{"formula": "In2GaAl2Sb5", "sg": "Cm", "xc": "PET-OMAD-S (machine-learned potential)", "energy of formation [eV per atom]": -0.09}
{"formula": "Tl2InCl3", "sg": "Cmmm, #65", "xc": "DFT (LDA)", "remark": "doubtful: it includes the strain energy of another functional's geometry", "energy of formation [eV per atom]": -0.97}
{"formula": "LiCaSn2", "sg": "F-43m, #216", "xc": "RPBE", "remark": "without LO-TO splitting", "top optical phonon [cm⁻¹]": 230}
{"formula": "SnCSi6", "sg": "R3m, #160", "case": "+1.5% biaxial strain in the (0001) plane", "xc": "DFT-PBE", "remark": "doubtful", "density of states within about 0.2 eV of the Fermi level [states/eV per atom]": 0.084}